Computed values

diffusion of nickel along the Σ3 (112)[1-10] symmetrical tilt grain boundary in face-centered cubic aluminum by PBEsol (remark: the same calculation in r2SCAN missed its lab check) -> activation energy for migration of the Ni–vacancy pair on Al sites along [1-10] 1.04 eV, activation energy for migration of the Ni–vacancy pair on Al sites along [11-1] 1.32 eV, Ni interstitial(cy) migration barrier along [1-10] 0.73 eV